Calculated properties

LiTaSi2O7 [P21]
functional: DD-r2SCANH with spin-orbit coupling
calculated E_gap: 7.97 eV

LiPbSCl [P4/mmm]
functional: DFT-HSE06
calculated E_gap: 1.17 eV

SnO [Pca21]
functional: DFT-HSE06
calculated E_gap: 2.34 eV
expt.: SnO (P4/nmm): band gap = 0.7 eV (indirect, approximate)

AgHgGaSe3 [No. 20]
functional: DFT-HSE06
calculated E_gap: 1.55 eV

CdIBr [No. 59]
functional: DFT-HSE06
calculated E_gap: 2.80 eV

LiGa2 [No. 129]
functional: DFT-r2SCAN
calculated E_gap: 0.00 eV

KSb3O4I2 [P1]
functional: G0W0 with spin-orbit coupling
calculated E_gap: 3.38 eV

LiH2SeI [No. 51]
functional: DFT-HSE06
calculated E_gap: 4.26 eV

KSi2N3 [No. 15]
functional: DFT-HSE06
calculated E_gap: 5.17 eV

CsLiZrS3 [Cmcm]
functional: DFT-HSE06
calculated E_gap: 2.20 eV

beryllium arsenide (Be3As2) [No. 51]
functional: DFT-r2SCAN
calculated E_gap: 0.68 eV

rubidium stannate (Rb2SnO3) [No. 36]
functional: DFT-HSE06
calculated E_gap: 3.85 eV